Calculations on cubic LaAlO3 (-4.5% [111] uniaxial strain) with GGA-PBE yield an energy relative to the unstrained structure of 27.88 meV/atom and an axial stress under uniaxial loading (tensile positive) of -18.48 GPa.

Calculations on Si5GeSb8 [Pm, monoclinic] (+3% strain along [100], no Poisson relaxation) with GGA-PBEsol yield an energy relative to the unstrained structure of 4.196 meV/atom and an axial stress under uniaxial loading (tensile positive) of 1.397 GPa.

With MACE-MPA-0 (machine-learned potential), we obtain for Hf2TiCrN4 [P2/m, monoclinic] (-1.5% equibiaxial strain in (100)) an energy relative to the unstrained structure of 5.867 meV/atom and an avg. in-plane stress (+ = tension) of -6.043 GPa.

With PET-OMAD-S+D3(BJ) (machine-learned potential), we obtain for HfZrSe4 [P-3m1] (+3.6% shear strain between [1-100] and [11-20]) an energy relative to the unstrained structure of 3.784 meV/atom and a τ_shear of 1.534 GPa.

With DFT-LDA, we obtain for Cu2InGaSe4 [I-4, tetragonal] (under +1.5% shear between [001] and [100]) an energy relative to the unstrained structure of 0.586 meV/atom and a τ_shear of 0.568 GPa.

With r2SCAN meta-GGA, we obtain for B4P2AsSb [Pmm2, orthorhombic] (+2% [001] uniaxial strain) an energy relative to the unstrained structure of 4.452 meV/atom and an axial stress under uniaxial loading (tensile positive) of 5.367 GPa.

Calculations on SnSeS [P1, triclinic] (+1% equibiaxial strain in (001)) with PET-OMat-S+D3(BJ) (machine-learned potential) yield an energy relative to the unstrained structure of 1.660 meV/atom and an avg. in-plane stress (+ = tension) of 0.979 GPa.

Calculations on InGaSb2 [C222, orthorhombic] (under +1.5% shear between [010] and [100]) with SevenNet-0 (machine-learned potential) yield an energy relative to the unstrained structure of -0.187 meV/atom and a τ_shear of 0.022 GPa.

With MACE-MPA-0+D3(BJ) (machine-learned potential), we obtain for In3GaSe4 [P3m1, trigonal] (under +3.6% shear between [1-100] and [0001]) an energy relative to the unstrained structure of 1.053 meV/atom and a τ_shear of 0.325 GPa.

With GGA-PBE, we obtain for TaVO4 [Cmmm] (+1.6% biaxial strain in the (001) plane) (remark: doubtful) an energy relative to the unstrained structure of 5.831 meV/atom.

With PET-MAD-S 1.6 (machine-learned potential), we obtain for Mg2TiSnO6 [R3] (-3.6% biaxial strain in the (10-10) plane, other dimensions held) an energy relative to the unstrained structure of 35.33 meV/atom and an avg. in-plane stress (+ = tension) of -15.86 GPa.

Calculations on a sheet of TiSTe (+2% biaxial strain in its plane) with r2SCAN meta-GGA yield an energy relative to the unstrained structure of 7.163 meV/atom and a mean in-plane stress (σxx + σyy)/2 (negative in compression) of 1.531 N/m.